Calculations on substitutional Os on the Si site (Os_Si) in quartz (silica) in P3221, no. 154 (spin-polarized, total moment 2 μB at charge state +2 and 1 μB at charge state +1) with HISS (remark: the spin is unsure; such values missed their lab check) yield an E(q = +2, R_eq of q = +1) − E(q = +2, R_eq of q = +2) of 1.33 eV, a Huang–Rhys factor S for relaxation in charge state +2 from the geometry of charge state +1 of 42, an effective phonon energy ħΩ in charge state +2, along the +2/+1 configuration coordinate of 25 meV, an E(q = +1, R_eq of q = +2) − E(q = +1, R_eq of q = +1) of 1.44 eV, a Huang–Rhys factor S for relaxation in charge state +1 from the geometry of charge state +2 of 38 and an effective phonon energy ħΩ in charge state +1, along the +2/+1 configuration coordinate of 32 meV.
Calculations on an O atom (bonded to 1 In, 1 Ga and 2 Zn; 3.48 Å from the defect) at interstitial H (charge -1; as a hydroxyl; nearest metals Zn at 2.4 Å, Zn at 2.5 Å, Ga at 2.5 Å, Zn at 2.9 Å and Zn at 3.1 Å) in a-InGaZnO4 model prepared by cooling at 270 K/ps with DFT (r2SCAN) (remark: not checked against measurements; a learned potential made the glass; metals trap two of the electrons, and in HSE06 such forms are almost never as stable as charge +1; without the cell's charged background, about 0.2 eV higher per unit of positive charge; with the core hole its sign may differ) yield an initial-state oxygen 1s core-electron binding energy minus its mean value in the film without defects of 0.22 eV and an initial-state oxygen 1s core-electron binding energy minus that of the same atom without the defect of 0.06 eV.